Calculations on randomly placed Ge atoms on Si sites in CoSi2 (Fm-3m) (5.8 per 100 lattice sites, or 9% of the Si sites) with r2SCAN on PBEsol geometries yield an approximate relative contribution of cobalt to the PDOS at E_F of 78 %, an approximate relative contribution of silicon to the PDOS at E_F of 19 % and an approximate relative contribution of germanium to the PDOS at E_F of 3 %.
With r2SCAN on PBEsol geometries, we obtain for structurally amorphous Ru54Ta36N10 (quenched from the melt) (remark: a learned potential made the glass) an approximate fraction of the projected DOS at the Fermi energy on Ru atoms of 71 %, an approximate fraction of the projected DOS at the Fermi energy on Ta atoms of 28 % and an approximate fraction of the projected DOS at the Fermi energy on N atoms of 1 %.
Calculations on Si randomly substituted for Ti in cubic TiN (Fm-3m) (24% of Ti sites, equivalent to 12.0 per 100 total lattice sites) with r2SCAN on PBEsol geometries yield an approximate relative contribution of titanium to the PDOS at E_F of 88 %, an approximate relative contribution of nitrogen to the PDOS at E_F of 9 % and an approximate relative contribution of silicon to the PDOS at E_F of 3 %.
With r2SCAN on PBEsol geometries, we obtain for randomly placed interstitial O atoms in Ru (P63/mmc) (6.2 per 100 lattice sites) an approximate relative contribution of ruthenium to the PDOS at E_F of 99 % and an approximate relative contribution of oxygen to the PDOS at E_F of 1 %.
Calculations on Si randomly substituted for Pd in hexagonal Pd2Si (P-62m) (5% of Pd sites, equivalent to 3.2 per 100 total lattice sites) with r2SCAN on PBEsol geometries (remark: a cell changed shape, which a film might not allow) yield an approximate relative contribution of silicon to the PDOS at E_F of 19 % and an approximate relative contribution of palladium to the PDOS at E_F of 80 %.
With r2SCAN on PBEsol geometries, we obtain for hydrogen atoms inserted at random interstitial positions in cubic Rh (Fm-3m) (2.9 defects per 100 lattice sites) an approximate relative contribution of rhodium to the PDOS at E_F of 100 % and an approximate relative contribution of hydrogen to the PDOS at E_F of 0.0 %.
Calculations on randomly placed O atoms on N sites in Mo2N (I41/amd) (3.1 per 100 lattice sites, or 9% of the N sites) with r2SCAN on PBEsol geometries (remark: the perfect host distorts too; even the perfect host changes shape in PBEsol, so it may not keep this structure) yield an approximate relative contribution of molybdenum to the PDOS at E_F of 95 %, an approximate relative contribution of nitrogen to the PDOS at E_F of 4 % and an approximate relative contribution of oxygen to the PDOS at E_F of 1 %.
With r2SCAN on PBEsol geometries, we obtain for oxygen atoms inserted at random interstitial positions in cubic Ta (Im-3m) (6.0 defects per 100 lattice sites) an approximate relative contribution of tantalum to the PDOS at E_F of 100 % and an approximate relative contribution of oxygen to the PDOS at E_F of 0.0 %.
With r2SCAN on PBEsol geometries, we obtain for Ni lattice sites left vacant at random in cubic Ni3Si (Pm-3m) (8% of Ni sites, equivalent to 5.8 per 100 total lattice sites) an approximate relative contribution of silicon to the PDOS at E_F of 1 % and an approximate relative contribution of nickel to the PDOS at E_F of 99 %.
Calculations on structurally amorphous Ni2Al3 (quenched from the melt) with r2SCAN on PBEsol geometries (remark: a learned potential made the glass) yield an approximate fraction of the projected DOS at the Fermi energy on Ni atoms of 83 % and an approximate fraction of the projected DOS at the Fermi energy on Al atoms of 17 %.
Calculations on Cu randomly substituted for Al in cubic IrAl (Pm-3m) (6% of Al sites, equivalent to 2.8 per 100 total lattice sites) with r2SCAN on PBEsol geometries yield an approximate relative contribution of iridium to the PDOS at E_F of 94 %, an approximate relative contribution of aluminum to the PDOS at E_F of 1 % and an approximate relative contribution of copper to the PDOS at E_F of 5 %.
With PBEsol, we obtain for Al lattice sites left vacant at random in tetragonal Al3V (I4/mmm) (D022 structure, 6.2 per 100 lattice sites, or 8% of the Al sites, begun with parallel moments) (remark: a cell changed shape, which a film might not allow) an approximate relative contribution of aluminum to the PDOS at E_F of 4 % and an approximate relative contribution of vanadium to the PDOS at E_F of 96 %.
Calculations on Mo randomly substituted for Al in cubic RuAl (Pm-3m) (6% of Al sites, equivalent to 2.8 per 100 total lattice sites) with r2SCAN on PBEsol geometries yield an approximate relative contribution of ruthenium to the PDOS at E_F of 99 %, an approximate relative contribution of aluminum to the PDOS at E_F of 0.0 % and an approximate relative contribution of molybdenum to the PDOS at E_F of 1 %.
Calculations on randomly placed Hf vacancies in HfN (Fm-3m) (2.9 per 100 lattice sites, or 6% of the Hf sites) with r2SCAN on PBEsol geometries yield an approximate relative contribution of hafnium to the PDOS at E_F of 82 % and an approximate relative contribution of nitrogen to the PDOS at E_F of 18 %.
With r2SCAN on PBEsol geometries, we obtain for randomly placed Cu atoms on Ir sites in Ir (Fm-3m) (2.9 per 100 lattice sites) an approximate relative contribution of iridium to the PDOS at E_F of 98 % and an approximate relative contribution of copper to the PDOS at E_F of 2 %.
Calculations on randomly placed Ru vacancies in Ru2Al3 (I4/mmm) (6.0 per 100 lattice sites, or 15% of the Ru sites) with r2SCAN on PBEsol geometries yield an approximate relative contribution of aluminum to the PDOS at E_F of 12 % and an approximate relative contribution of ruthenium to the PDOS at E_F of 88 %.
Calculations on site-exchange disorder in cubic RuSi (Pm-3m) (degree of long-range order η = 0.75, 1 for perfect order, 0 for a random alloy) with r2SCAN on PBEsol geometries (remark: the lattice partly rebuilt itself on relaxing; a cell changed shape, which a film might not allow; not fully relaxed) yield an approximate relative contribution of silicon to the PDOS at E_F of 10 % and an approximate relative contribution of ruthenium to the PDOS at E_F of 90 %.
Calculations on randomly placed interstitial C atoms in Ti (P63/mmc) (6.2 per 100 lattice sites) with r2SCAN on PBEsol geometries yield an approximate relative contribution of titanium to the PDOS at E_F of 100 % and an approximate relative contribution of carbon to the PDOS at E_F of 0.0 %.
Calculations on antisite disorder in CuAl2 (I4/mcm) (long-range order parameter 0.51, where 1 is ordered and 0 random) with r2SCAN on PBEsol geometries (remark: the lattice partly rebuilt itself on relaxing; a cell changed shape, which a film might not allow) yield an approximate relative contribution of copper to the PDOS at E_F of 56 % and an approximate relative contribution of aluminum to the PDOS at E_F of 44 %.
With r2SCAN on PBEsol geometries, we obtain for Ge randomly substituted for Si in cubic NiSi2 (Fm-3m) (18% of Si sites, equivalent to 12.1 per 100 total lattice sites) an approximate relative contribution of nickel to the PDOS at E_F of 64 %, an approximate relative contribution of silicon to the PDOS at E_F of 26 % and an approximate relative contribution of germanium to the PDOS at E_F of 10 %.
Calculations on site-exchange disorder in orthorhombic TiSi2 (Cmcm) (degree of long-range order η = 0.91, 1 for perfect order, 0 for a random alloy) with r2SCAN on PBEsol geometries yield an approximate relative contribution of titanium to the PDOS at E_F of 83 % and an approximate relative contribution of silicon to the PDOS at E_F of 17 %.
With r2SCAN on PBEsol geometries, we obtain for randomly placed Al atoms on Ta sites in TaC (Fm-3m) (12.0 per 100 lattice sites, or 24% of the Ta sites) an approximate relative contribution of tantalum to the PDOS at E_F of 79 %, an approximate relative contribution of carbon to the PDOS at E_F of 20 % and an approximate relative contribution of aluminum to the PDOS at E_F of 1 %.
With r2SCAN on PBEsol geometries, we obtain for randomly placed Si atoms on Ta sites in Ta2Si (I4/mcm) (6.2 per 100 lattice sites, or 9% of the Ta sites) an approximate relative contribution of tantalum to the PDOS at E_F of 97 % and an approximate relative contribution of silicon to the PDOS at E_F of 3 %.
Calculations on structurally amorphous Ir20Al80 (quenched from the melt) with r2SCAN on PBEsol geometries (remark: a learned potential made the glass) yield an approximate fraction of the projected DOS at the Fermi energy on Ir atoms of 59 % and an approximate fraction of the projected DOS at the Fermi energy on Al atoms of 41 %.
With r2SCAN on PBEsol geometries, we obtain for Si randomly substituted for Ta in trigonal Ta2N (P-3m1) (5% of Ta sites, equivalent to 3.0 per 100 total lattice sites) (remark: many defects may have changed form on relaxing) an approximate relative contribution of tantalum to the PDOS at E_F of 93 %, an approximate relative contribution of nitrogen to the PDOS at E_F of 6 % and an approximate relative contribution of silicon to the PDOS at E_F of 1 %.
Calculations on randomly placed P atoms on Co sites in Co (P63/mmc) (6.2 per 100 lattice sites, begun with parallel moments) with PBEsol yield an approximate relative contribution of cobalt to the PDOS at E_F of 99 % and an approximate relative contribution of phosphorus to the PDOS at E_F of 1 %.
With r2SCAN on PBEsol geometries, we obtain for W lattice sites left vacant at random in hexagonal Al5W (P6_322) (38% of W sites, equivalent to 6.2 per 100 total lattice sites) an approximate relative contribution of aluminum to the PDOS at E_F of 48 % and an approximate relative contribution of tungsten to the PDOS at E_F of 52 %.
Calculations on randomly placed Al atoms on Zr sites in ZrN (Fm-3m) (2.9 per 100 lattice sites, or 6% of the Zr sites) with r2SCAN on PBEsol geometries yield an approximate relative contribution of zirconium to the PDOS at E_F of 82 %, an approximate relative contribution of nitrogen to the PDOS at E_F of 17 % and an approximate relative contribution of aluminum to the PDOS at E_F of 0.0 %.
Calculations on carbon atoms inserted at random interstitial positions in cubic Al3Sc (Pm-3m) (2.9 defects per 100 lattice sites) with r2SCAN on PBEsol geometries yield an approximate relative contribution of scandium to the PDOS at E_F of 66 %, an approximate relative contribution of aluminum to the PDOS at E_F of 32 % and an approximate relative contribution of carbon to the PDOS at E_F of 2 %.
With r2SCAN on PBEsol geometries, we obtain for Mo randomly substituted for Al in cubic Mo3Al (Pm-3n) (25% of Al sites, equivalent to 6.2 per 100 total lattice sites) an approximate relative contribution of aluminum to the PDOS at E_F of 0.0 % and an approximate relative contribution of molybdenum to the PDOS at E_F of 100 %.
With r2SCAN on PBEsol geometries, we obtain for Al lattice sites left vacant at random in monoclinic AuAl (P2_1/m) (12% of Al sites, equivalent to 6.0 per 100 total lattice sites) (remark: the perfect host distorts too; a cell changed shape, which a film might not allow) an approximate relative contribution of aluminum to the PDOS at E_F of 23 % and an approximate relative contribution of gold to the PDOS at E_F of 77 %.
With r2SCAN on PBEsol geometries, we obtain for site-exchange disorder in orthorhombic Ni2Si (Pnma) (degree of long-range order η = 0.91, 1 for perfect order, 0 for a random alloy) an approximate relative contribution of silicon to the PDOS at E_F of 7 % and an approximate relative contribution of nickel to the PDOS at E_F of 93 %.